Computed values

[GGA-PBEsol] SrPdP in P6_3/mmc: min. optical phonon freq. at Γ (imag. as negative) = 74.47 1/cm
[EAM (force field)] NiAl5 in P-3m1: min. optical phonon freq. at Γ (imag. as negative) = 61.78 1/cm